PBEsol, with the gap widened to HSE06's run on Rb2Sn2S3 (I213) finished: high-frequency dielectric constant with the band gap corrected to the HSE06 value = 4.9, static dielectric constant with the band gap corrected to the HSE06 value = 9.4
PBEsol, with the gap widened to HSE06's run on rhombohedral tungsten diselenide (No. 160), carriers: holes finished: high-frequency dielectric constant with the band gap corrected to the HSE06 value = 12.2, static dielectric constant with the band gap corrected to the HSE06 value = 12.4
PBEsol, with the gap widened to HSE06's run on rhombohedral CdBe₅Se₆ (No. 146) finished: high-frequency dielectric constant with the band gap corrected to the HSE06 value = 5.6, static dielectric constant with the band gap corrected to the HSE06 value = 7.8
PBEsol, with the gap widened to HSE06's run on orthorhombic InAl₂Sb₃ (No. 36) finished: high-frequency dielectric constant with the band gap corrected to the HSE06 value = 10.9, static dielectric constant with the band gap corrected to the HSE06 value = 12.4
PBEsol, with the gap widened to HSE06's run on monoclinic Mg₅CdS₆ (No. 12) finished: high-frequency dielectric constant with the band gap corrected to the HSE06 value = 5.3, static dielectric constant with the band gap corrected to the HSE06 value = 17.4
PBEsol, with the gap widened to HSE06's run on Cu2O (Pn-3m), carriers: electrons finished: high-frequency dielectric constant with the band gap corrected to the HSE06 value = 7.1, static dielectric constant with the band gap corrected to the HSE06 value = 8.0
PBEsol, with the gap widened to HSE06's run on InAlO3 (R3c), carriers: electrons finished: high-frequency dielectric constant with the band gap corrected to the HSE06 value = 3.8, static dielectric constant with the band gap corrected to the HSE06 value = 12.8
PBEsol, with the gap widened to HSE06's run on trigonal ordered Ge₀.₅Si₀.₅C (No. 156), carriers: holes finished: high-frequency dielectric constant with the band gap corrected to the HSE06 value = 6.9, static dielectric constant with the band gap corrected to the HSE06 value = 10.1
PBEsol, with the gap widened to HSE06's run on monoclinic ordered BeTe₀.₈S₀.₂ (No. 9) finished: high-frequency dielectric constant with the band gap corrected to the HSE06 value = 6.5, static dielectric constant with the band gap corrected to the HSE06 value = 7.8
PBEsol, with the gap widened to HSE06's run on hexagonal tungsten disulfide (No. 194), carriers: holes finished: high-frequency dielectric constant with the band gap corrected to the HSE06 value = 10.8, static dielectric constant with the band gap corrected to the HSE06 value = 10.8
PBEsol, with the gap widened to HSE06's run on hexagonal molybdenum disulfide (No. 194) finished: high-frequency dielectric constant with the band gap corrected to the HSE06 value = 11.5, static dielectric constant with the band gap corrected to the HSE06 value = 11.7
PBEsol, with the gap widened to HSE06's run on KPrCd2S4 (P-3m1), carriers: electrons (remark: 4f levels left out) finished: high-frequency dielectric constant with the band gap corrected to the HSE06 value = 4.9, static dielectric constant with the band gap corrected to the HSE06 value = 12.2
PBEsol, with the gap widened to HSE06's run on trigonal ZnBe₃Se₄ (No. 156), carriers: holes finished: high-frequency dielectric constant with the band gap corrected to the HSE06 value = 5.7, static dielectric constant with the band gap corrected to the HSE06 value = 7.7
PBEsol, with the gap widened to HSE06's run on AgAlSi2As4 (I-4), carriers: holes finished: high-frequency dielectric constant with the band gap corrected to the HSE06 value = 11.8, static dielectric constant with the band gap corrected to the HSE06 value = 13.5
PBEsol, with the gap widened to HSE06's run on orthorhombic rubidium peroxide (No. 71), carriers: electrons finished: high-frequency dielectric constant with the band gap corrected to the HSE06 value = 2.5, static dielectric constant with the band gap corrected to the HSE06 value = 6.1
PBEsol, with the gap widened to HSE06's run on hexagonal CsNdO₂ (No. 194), carriers: electrons (remark: 4f levels left out) finished: high-frequency dielectric constant with the band gap corrected to the HSE06 value = 3.8, static dielectric constant with the band gap corrected to the HSE06 value = 24.3